First-principles data

| crystal | symmetry | case | method | result |
|---|---|---|---|---|
| Tl2BiInSe4 | R-3m | - | r2SCAN meta-GGA | calculated bandgap energy 0.56 eV |
| As4Ga2MgSn | I-42m | (102) slab | r2SCAN+rVV10 | VBM depth below vacuum 5.19 eV |
| delafossite AgCoO2 | R-3m | temperature: 300 | r2SCAN+U | maximum directional κ_L at 300 K from the r2SCAN+U phonon Boltzmann transport equation 97.52 W m-1 K-1; orientation-averaged κ_ph at 300 K with all elements monoisotopic (Boltzmann transport, r2SCAN with a Hubbard U correction) 80.14 W m-1 K-1; relative weight of four-phonon processes in the scattering of heat-conducting phonons at 300 K (r2SCAN+U Boltzmann transport) 10.0 %; phonon mean free path at 50% cumulative lattice thermal conductivity at 300 K (BTE, r2SCAN+U) 101.4 nm; κ_ph,a (300 K, r2SCAN+U BTE) 97.52 W m-1 K-1; lattice thermal conductivity along the b axis at 300 K (BTE, r2SCAN+U) 97.52 W m-1 K-1 |
| Fe2Mn5 | C2/c | - | r2SCAN meta-GGA | formation energy 0.08 eV per atom |
| Ta2S | P4/nmm | - | r2SCAN, from the optical spectrum | plasma frequency ω_p of the free electrons 3.56 eV |
| WOs | Pmma | (011) surface | r2SCAN meta-GGA | surface energy σ 2.93 J m⁻² |
| MgTe | P6422 | - | r2SCAN meta-GGA | high-frequency dielectric constant 6.32 |
| Co2Fe5S8 | P-42m | - | r2SCAN meta-GGA | calculated bandgap energy 0.00 eV |